compound  system  functional  remark  migration barrier of the S_Cu–V_Cu complex in the [-101] direction [eV]  migration barrier of the S_Cu–V_Cu complex in the [1-21] direction [eV]  S interstitial/interstitialcy migration energy, [-101] direction [eV]  S interstitial/interstitialcy migration energy, [1-21] direction [eV]
S diffusion along the coincidence interface of Cu(111) with two sheets of graphene  matched at 12:13 surface cells, rotated by 16.1°, graphene strained by -1.5% and -1.5%  RPBE+D4  the same calculation in r2SCAN missed its lab check; an idealized interface  0.65  0.65  0.18  0.18